compound, case, theory, remark, isotropic ²⁷Al hyperfine coupling a [MHz], axial ²⁷Al hyperfine coupling b (A∥ = a + 2b) [MHz]
α-Al2O3, "Ge-on-Al substitution (Ge_Al), charge -2, spin 1/2, about C3 symmetry, nucleus: Al with 6 O at 1.84 to 2.00 Å, 4.52 Å from the atom with the most spin, mean of 3 alike", DD-PBE0 on HSE06 geometries, this charge is never the stable one; the isotropic part lacks core polarization, 5.38, 0.56